Simulation summary

crystal, space group, theory, N(E) within ~0.4 eV of E_F [states/eV per atom]
ordered PtTe₁.₅Se₀.₅, Pmc2₁, MS1, 0.372
ZnCuLa₄, P4/mmm, r2SCAN+SOC, 1.211